Calculated properties

β-Si3N4 in P6_3/m, C_Si-Ti_Si, charge -3, spin 1/2, about C1 symmetry, nucleus: C with 3 N at 1.43 to 1.51 Å and 1 Si at 1.88 Å, part of the defect, 3.12 Å from the atom with the most spin by HSE06 -> smallest-magnitude principal value of the ¹³C hyperfine tensor 2.02 MHz, intermediate-magnitude principal value of the ¹³C hyperfine tensor 2.17 MHz, ¹³C hyperfine principal value A_zz (largest in magnitude) 3.74 MHz, part of the ¹³C hyperfine constant a_iso due to core-electron spin polarization 0.10 MHz